Calculated properties

r²SCAN+D3(BJ) gives HfTeS4 (C2/m) (remark: doubtful) an effective mass of electrons of 0.39 mₑ.

GAM gives Ba3Sc4O9 (R-3) (remark: doubtful) an effective mass of electrons of 0.98 mₑ.